Computed values

AcMgHgH (P4/nmm)
functional: r2SCAN
CIE 1976 lightness: 76
CIELAB red-green coordinate a*: 2
CIELAB b*: -9
chroma C*: 9

Hf3Mo2Ag (P4/mmm)
functional: r2SCAN
shortest Hf–Mo bond length: 2.80 Å
shortest Hf–Ag bond length: 3.00 Å

Rb2KNaBr4 (P2/m)
functional: r²SCAN+rVV10
formation energy relative to the convex hull: 26 meV atom⁻¹
crystal binding energy relative to isolated atoms: 3.12 eV per atom
theoretical density: 3.27 g/cm3

NaNpF6 (Fm-3m)
functional: r2SCAN
formation energy relative to the convex hull: 0.0 meV atom⁻¹
crystal binding energy relative to isolated atoms: 4.83 eV per atom
theoretical density: 3.79 g/cm3
formation energy E_f calculated with spin–orbit coupling (SOC): -3.513 eV per atom

LaSbS2Br2 (P21/c)
functional: r²SCAN+rVV10
shear modulus G: 14.7 GPa
Young's modulus: 37.2 GPa
Poisson's ratio (μ): 0.26
theoretical density: 4.75 g/cm3
inverse volume compressibility: 23.8 GPa
universal elastic anisotropy index: 0.74

Ca2CdAsP (Cmc21)
functional: r²SCAN+rVV10 shifted to the HSE06 gap
static index of refraction (electronic only): 2.96
electronic part of the relative permittivity (εel): 8.74
n at 589 nm: 3.57
long-wavelength Δn: 0.090
double refraction for 589 nm light: 0.301
photon energy hν at the 1 per micron onset of direct absorption: 2.04 eV

Ba6Pd2Ag (P-31m)
functional: r2SCAN
Drude plasma frequency: 2.15 eV
root mean square (RMS) electron velocity on the Fermi surface: 3.80 ×10⁵ m/s
ρ0λ product: 42.4 ×10⁻¹⁶ Ω m²
smallest principal plasma frequency: 2.04 eV
largest principal value of ωp: 2.34 eV
ρλ along the most favorable axis: 34.0 ×10⁻¹⁶ Ω m²

B2 AgF
functional: HSE06 + SOC
CBM effective mass: 0.36 m_0